DFT results

We ran DLPNO-CCSD(T)/CBS//B3LYP-D4 plus ωB97M-V/SMD solvation on aqueous-phase oxidation of GeH₃-H at the Ge-H bond by the HO₂⁻ anion (one-step oxidation pathway at c_etchant = 1 M, model with 3 additional explicit H₂O) (remark: this method missed its lab check; the change with temperature is unreliable; ωB97M-V's barriers for Ge and SiGe are far above those from measured etch rates) and found that its log10 k (Eyring, per bond, k in s⁻¹, 80 °C, 1 M etchant) is -5.5. When an ordered monolayer of the phosphonic acid C12H27O3P (R-PO(OH)2 → RPO3H* + ½ H2, R = dodecyl) on clean Ag(111) (3.97 molecules/nm², 2 per cell) is calculated with BEEF-vdW on rev-vdW-DF2 geometries (remark: not checked against measurements), the average reaction energy per adsorbate (uncoated surface and gas as reference, negative = favourable) is -1.37 eV and the bare-substrate work function is 4.67 eV. We ran RPBE ΔSCF on r2SCAN+rVV10 geometries on a surface Ti atom (bonded to 5 N, and to O of the adsorbate; 0.1 Å below the adsorbate-free surface's top heavy atom; one of 2 alike) beside intact adsorbed MeSO3H on clean (100)-oriented TiN surface (adsorbed at an areal density of 0.86/nm²) (remark: its lab check passed, but had no case like this; its calibration, in a metal, may not carry over; at best metastable, as a reacted form is lower) and found that its binding energy of the Ti 2p3/2 photoemission line (zero at the Fermi level, calibrated using one measured line) is 454.79 eV. We ran rev-vdW-DF2 on a cluster of 3 Mn atoms on the bare monoclinic HfO₂(1̄11) surface (lowest-energy structure found, unreacted with the surface) (remark: the same calculation in r2SCAN+rVV10 missed its lab check; rests on an intact structure that is metastable against reacting with the surface) and found that its Eb/n relative to isolated adatoms (positive = attractive) is 0.47 eV and its energy to remove one atom from the cluster as an isolated adatom is 0.68 eV. When the calcium rhodium germanide CaRh₂Ge₂ (space group I4/mmm) (grain-boundary-free, perfectly rough surfaces (p = 0), orientationally averaged) is calculated with PBEsol + a Boltzmann size-effect model (remark: not checked against measurements; its bulk resistivity comes from a calculation that missed its lab check), the resistivity at 295 K for a film thickness of 5 nm is 32.0 uOhm cm, the resistivity at 295 K for a film thickness of 10 nm is 23.5 uOhm cm, the resistivity at 295 K for a film thickness of 20 nm is 18.9 uOhm cm and the resistivity at 295 K for a film thickness of 50 nm is 16.0 uOhm cm. We ran r2SCAN+rVV10 on the reaction Si-O + NH3 → Si-NH2 + H-O of one molecule with one Si-O bond in OSG (SiCOH) with one methyl group per three Si atoms (modeled as Si₃₀C₁₀O₅₅H₃₀) (pre-reaction complex at one 1.63 Å bond chosen for a low-energy transition state, attacked Si bonded to 4 O, leaving O bonded to 2 Si, Si–O–Si angle 126°) (remark: the glass is a bond-switching model) and found that its distance of the departing oxygen atom from the attacked silicon atom is 1.63 Å, its distance from the molecule-derived N to the attacked Si site is 5.19 Å, its distance between the N of the molecule and the transferred H is 1.02 Å and its distance d(O–H) between the leaving and transferred atoms is 4.60 Å. We ran RPBE on r2SCAN geometries on vacancy-assisted tantalum migration in copper dialuminide (CuAl₂) (space group I4/mcm) (replacing aluminum, paired with a vacancy on the Al sublattice, rich limits from elemental solids or vacancy formation energy falling to zero, secondary compounds ignored) (remark: the same calculation in r2SCAN missed its lab check; diffusion in real samples may be far faster) and found that its diffusion activation energy at the equilibrium vacancy concentration under Cu-rich conditions is 1.81 eV and its diffusion activation energy at the equilibrium vacancy concentration under Al-rich conditions is 2.04 eV. When the loss of one I atom from adsorbed SiH₃I to the Cu(111) surface, leaving SiH₃* and I* is calculated with optB88-vdW//rev-vdW-DF2 (remark: not checked against measurements), the reaction energy with each species adsorbed separately is -1.01 eV. We ran HSE06 on r2SCAN+rVV10 geometries on layered hexagonal phase of GaN with a boron cation fraction of 4.17%, constrained to stay flat (epitaxially strained to the (0001) plane of the wurtzite phase at -3% biaxial strain, single Ga₄₆B₂N₄₈ SQS) (remark: not checked against measurements) and found that its energy relative to the wz film is 615.7 meV per formula unit. When a surface W atom (bonded to 10 W, and to Cl of the adsorbate; level with the adsorbate-free surface's top heavy atom; one of 6 alike) beside reacted Cl2 (split into 2 × Cl (on W)) on bare W(110) (coverage 0.88 per nm²) is calculated with RPBE ΔSCF on r2SCAN+rVV10 geometries (remark: its lab check passed, but had no case like this; other products may be lower), the binding energy of the W 4f7/2 photoemission line (zero at the Fermi level, calibrated using one measured line) is 31.26 eV and the XPS chemical shift of W 4f7/2 from the substrate component is -0.13 eV. We ran harmonic transition-state theory on optB88-vdW//rev-vdW-DF2 on *CHNH → *HCN + *H on C54-TiSi₂(111) (Si-terminated) (remark: the same calculation in rev-vdW-DF2 missed its lab check on barriers) and found that its log10 kf(200 °C) in s⁻¹ is 2.3, its log10 kf(300 °C) in s⁻¹ is 4.2, its log10 kf(400 °C) in s⁻¹ is 5.6 and its log10 of the backward rate constant in site⁻¹ s⁻¹ at 300 °C and unit coverages is 4.7. When the reaction Si-O + H2 → Si-H + H-O of one molecule with one Si-O bond in SiO₂ in the amorphous state (scission of one 1.64 Å bond chosen for its low-energy product, with 4 O around the attacked silicon and 2 Si subtending 157° at the leaving oxygen) is calculated with transition-state theory on r2SCAN+rVV10 (remark: not checked against measurements; a learned potential made the glass; may be several orders of magnitude too high; no tunnelling or back reaction), the log₁₀ k (k in s⁻¹, from the reactant complex, 25 °C) is -25.6 and the log10 per-bond rate (s⁻¹, equilibrated with 1 bar of gas, 25 °C) is -34.2. When SiH(NMe2)3 adsorbed on Si0.5Ge0.5(100)-(2×1), with one H on each dimer atom (molecularly adsorbed at 0.82 per nm²) is calculated with rev-vdW-DF2//r2SCAN+rVV10 (remark: not checked against measurements; one random arrangement of the alloy), the E_slab+ads − E_slab − E_ads,free is -0.53 eV. We ran LDA on r2SCAN+rVV10 geometries on free-standing TiO₂ in the rutile structure (P42/mnm, (101) slab, thickness = 6 cation layers) (2 by 1 cell, top and bottom faces each with 2 × (O removed, NH put in its place) per 50 Å² cell) (remark: not checked against measurements) and found that its surface energy (mean of both faces, relative to the crystal and free NH3 and H2O at 0 K) is 1.6 J/m^2 and its substitution energy relative to the clean slab, per O replaced by NH, with NH₃ as reactant and H₂O as by-product (negative if exothermic) is 0.327 eV. We ran r2SCAN on r2SCAN+rVV10 geometries on a surface Al atom (bonded to 6 Ru and 3 Al, and to 2 C and Co of the adsorbate; 0.2 Å below the adsorbate-free surface's top heavy atom) beside intact adsorbed dicobalt hexacarbonyl tert-butylacetylene on clean (110)-oriented RuAl surface (adsorbed at an areal density of 1.00/nm²) (remark: at best metastable, as a reacted form is lower) and found that its Q_Bader of Al (ground state) is 2.08 e and its Bader charge of Al with the core hole (hole charge included) is 0.82 e. When the reaction OH(surface) + 1/2 Br2(g) → Br(surface) + 1/2 O2(g) + 1/2 H2(g) on hydroxylated bixbyite In₂O₃(111) surface bearing 3.4 bridging OH/nm², after 0.6 OH/nm² were substituted by Br (1.78 nm² supercell) is calculated with HSE06//r2SCAN+rVV10 (remark: not checked against measurements), the mean energy of reaction for building up this coverage from zero is 0.82 eV. We ran RPBE//rev-vdW-DF2 on the loss of one H atom from adsorbed CH₃C(CH)OH to the Ru(101̄1) surface, leaving CH₂C(CH)OH* and H* and found that its transition-state energy relative to the adsorbed reactant is 0.76 eV. When the phosphorus–hydrogen complex (P_N–Hᵢ) in hexagonal gallium mononitride (charge 0, spin 1/2, about Cs symmetry, nucleus: P with 1 H at 1.69 Å and 4 Ga at 2.22 to 2.27 Å, part of the defect, 1.69 Å from the atom with the most spin) is calculated with PBEsol on HSE06 geometries (remark: this charge is never the stable one), the Voronoi spin population of the atom is 0.152 electrons. We ran ωB97X-D3(BJ) on the product complex for the gas-phase ligand-exchange reaction MoF₅ + Zn(C₂H₅)₂ → Mo(C₂H₅)F₄ + Zn(C₂H₅)F (2S+1 = 2) and found that its F–Zn Mayer bond order (longer extra bond linking the reactants) is 0.18, its q_Hirshfeld (first reactant fragment) is -0.33 e and its net unpaired spin population on the atoms from the first reactant is 1.00. When the gas-phase reaction InMe2(iBu) → InMe2 + iBu is calculated with a collision-limit estimate on CCSD(T)//PBE0-D3(BJ) (remark: not checked against measurements), the upper bound on log10(k∞/s⁻¹) at 200 °C is -8.5, the upper bound on log10(k∞/s⁻¹) at 300 °C is -3.5 and the upper bound on log10(k∞/s⁻¹) at 400 °C is 0.0. When the initial uptake of MoCl5 after the inhibitor aniline (100 Pa; a full layer wherever it stays) on bare Mo(110) versus 4H-SiC(0001), with one OH on each top Si atom (precursor partial pressure 10 Pa) is calculated with transition-state theory on rev-vdW-DF2//r2SCAN+rVV10 (no better than guessing on published processes) (remark: this method missed its lab check on sticking probabilities; first steps on ideal surfaces, not a film's selectivity; the limits are for a further step that takes 1 s or no time; this approach missed its lab check on selectivity; uptake on hydroxylated SiC may be too high), the lower limit of the base-10 logarithm of the rate of uptake on Mo(110) relative to that on hydroxylated SiC at 250 °C is 6.5 and the upper limit of the base-10 logarithm of the rate of uptake on Mo(110) relative to that on hydroxylated SiC at 250 °C is 9.4. When Mn diffusion along the coincidence interface of Cu(111) with Si-terminated 3C-SiC(111) (domain-matched at 13:9 surface unit cells, 13.9° twist, SiC carrying strains of -1.4% and -1.4%) is calculated with r2SCAN (remark: this method missed its lab check; an idealized interface), the Q ∥ [1̄01] (incl. any defect formation) is 1.86 eV, the Q ∥ [12̄1] (incl. any defect formation) is 1.86 eV, the activation energy in the easiest direction minus the bulk value is -0.03 eV and the activation energy in the easiest direction minus the bulk value, plus the segregation energy is -0.33 eV. We ran r2SCAN+rVV10 on one P atom on free-standing monolayer h-BN with a divacancy (where it lands) (remark: bonds of the sheet break open) and found that its separation from the middle plane of the host sheet is 0.00 Å, its Bader net charge Q_P is 0.93 e, its magnetic moment in the PAW sphere of P is 0.20 μB, its minimum guest-to-sheet phosphorus–nitrogen distance r_min is 1.81 Å, its minimum guest-to-sheet phosphorus–boron distance r_min is 1.96 Å and its largest atomic shift in the 2D host lattice is 0.53 Å. When the gas-phase reaction MnCp(CO)2(PF3) → MnCp(CO)2 + PF3 is calculated with a collision-limit estimate on ωB97M(2)//PBE0-D3(BJ) (remark: not checked against measurements; far from the other functionals; a ground state's spin is unsure), the upper bound on log10(k∞/s⁻¹) at 200 °C is -13.9, the upper bound on log10(k∞/s⁻¹) at 300 °C is -7.9 and the upper bound on log10(k∞/s⁻¹) at 400 °C is -3.7. We ran r2SCAN+rVV10 on B-doped wurtzite AlN with B on 8.33% of cation sites ((0001) film, biaxial strain ε = 0%, one quasi-random cation arrangement in an Al₄₄B₄N₄₈ cell) (remark: the same calculation in HSE06 missed its lab check) and found that its calculated band gap (counting any defect levels) is 4.9 eV. When the gas-phase reaction Si(CH3)3(NHSi(CH3)3) + Si(NH2)4 → Si(CH3)3(NH2) + Si(CH3)3(NHSi(NH2)3) (second reactant: a molecular model of an amino group; surface modeled: silicon nitride) is calculated with PBE0-D3(BJ)//ωB97X-D3(BJ) (remark: not checked against measurements), the ΔrH(298 K) is 1.3 kJ/mol. We ran BEEF-vdW on rescaled rev-vdW-DF2 geometries on the Al_Ti defect 3.1 Å beneath the Si/Ti-terminated (210) surface of TiSi (axes b < c < a) (remark: the same calculation in rev-vdW-DF2 missed its lab check on pure metals) and found that its formation energy of substitutional Al on the Ti site (referenced to the elemental solids) is 2.49 eV and its energy change on moving the impurity to this site from an equivalent site 5.1 Å below the surface is -0.20 eV. When the band of the Ge-H stretch of GeH bonded to three Ge (8 modes per cell) on Ge(100)-(2×1), with one H on each dimer atom (1.3 nm² cell) is calculated with PBEsol (remark: not checked against measurements), the absolute IR intensity A per cell (E-field perpendicular to the surface) is 180 km/mol. We ran HISS on the Cl-for-O substitution in amorphous In-Zn oxide with 1 In to every 5 Zn (O site with initial bond lengths O–Zn 1.96, 1.98, 2.00 Å and O–In 2.23 Å, Fermi level at the CBM, chemical potentials from ½Cl₂ and ½O₂) (remark: a learned potential made the glass; not checked against measurements; one site in one model; includes a lasting rearrangement of the glass) and found that its defect formation energy E^f[X^q] for q = -1 is 4.54 eV. When the niobium cobalt silicide Nb₄CoSi (space group P4/mcc) (r2SCAN lattice parameters and atomic positions) is calculated with LAK, the ballistic conductance per unit area across the (001) plane is 0.484 ×10¹⁵ S/m², the ballistic conductance per unit area across the (100) plane is 0.399 ×10¹⁵ S/m², the ballistic conductance per unit area across the (110) plane is 0.407 ×10¹⁵ S/m², the ballistic conductance per unit area across the (101) plane is 0.458 ×10¹⁵ S/m² and the ballistic conductance per unit area across the (111) plane is 0.449 ×10¹⁵ S/m². When an O atom (bonded to 1 In, 2 Ga and 1 Zn at 1.87 to 2.36 Å) in low-density a-InGaZnO₄ model with ρ = 5.53 g·cm⁻³ (defect-free, melt-quenched sample 8) is calculated with LAK on r2SCAN geometries (remark: such values missed their lab check; a learned potential made the glass), the ¹⁷O quadrupolar coupling constant C_Q is -1.11 MHz. When layered hexagonal phase of GaN with a boron cation fraction of 16.7%, constrained to stay flat (stress-free, Ga₄₀B₈N₄₈ SQS supercell, one configuration) is calculated with r2SCAN+rVV10, the Bader charge of Ga (average) is 1.68 e, the Bader charge of B (average) is 2.26 e and the Bader charge of N (average) is -1.78 e.